Computed values

Calculations on Co1 In3 Na3 O8 [R-3m, #166] with r²SCAN+U yield a total magnetic moment per atom of 0.07 μ_B/atom.
Calculations on Cu1 Fe2 Zn1 [Cmm2, #35] with r²SCAN yield a total magnetic moment per atom of 0.00 μ_B/atom.
Calculations on Na2Cu(OH)4 [Pna21] with r²SCAN yield a total magnetic moment per atom of 0.09 μ_B/atom.
Calculations on Mn2CoGaN [C2/m] with r²SCAN yield a total magnetic moment per atom of 0.00 μ_B/atom.
Calculations on C2 La5 Si2 [Pbam, #55] with r²SCAN yield a total magnetic moment per atom of 0.00 μ_B/atom.
With r²SCAN+rVV10, we obtain for C24H18Cl4Mn2N12 [P-1, #2] a total magnetic moment per atom of 0.00 μ_B/atom.
Calculations on SrLa5Zn4 [P4/mmm] with r²SCAN yield a total magnetic moment per atom of 0.01 μ_B/atom.
Calculations on MnCoAs2 [P-3m1] with r²SCAN yield a total magnetic moment per atom of 1.07 μ_B/atom.
With r²SCAN+U, we obtain for Cs1 O8 S2 V1 [R-3, #148] a total magnetic moment per atom of 0.17 μ_B/atom.
Calculations on ZrCoSn [F-43m] with r²SCAN yield a total magnetic moment per atom of 0.00 μ_B/atom.
With r²SCAN+rVV10, we obtain for Ag1 Cr1 Sr1 Te3 [P2_1/m, #11] a total magnetic moment per atom of 0.00 μ_B/atom.
With r²SCAN+U, we obtain for BaMnF4 [I4/mcm] a total magnetic moment per atom of 0.00 μ_B/atom.
Calculations on Al5 Fe1 Ru6 [Cmmm, #65] with r²SCAN yield a total magnetic moment per atom of 0.00 μ_B/atom.
With r²SCAN, we obtain for Ni1 Rh2 Zn1 [P4/mmm, #123] a total magnetic moment per atom of 0.00 μ_B/atom.
With r²SCAN+U, we obtain for triplite LiCu(SO4)F a total magnetic moment per atom of 0.00 μ_B/atom.
With r²SCAN, we obtain for Pt9 Rh1 Ti2 [P4/mmm, #123] a total magnetic moment per atom of 0.00 μ_B/atom.